DFT results

[r²SCAN+rVV10//rev-vdW-DF2] reaction cyclo[CH2CH2CHCHCH]* → CpH* + H* on Al-terminated θ-CuAl2(001) (remark: the same calculation in rev-vdW-DF2 missed its lab check): activation barrier from the adsorbed reactant = 1.14 eV
[DD-PBE0] a-In-Ga-Zn-O (In:Ga:Zn = 3:1:1) containing an O_i defect, site optimized at q = 0 to a peroxide unit, with In neighbors 2.26, 2.29 and 2.31 Å from one O and 2.27 and 2.28 Å from the other (remark: a learned potential made the glass; not checked against measurements, and a related check on crystals missed; a single hole may be bound too weakly; one site in one model): transition level below conduction band (0/-1) = 0.31 eV, transition level below conduction band (-1/-2) = 0.71 eV, transition level above valence band (0/-1) = 2.48 eV, transition level above valence band (-1/-2) = 2.07 eV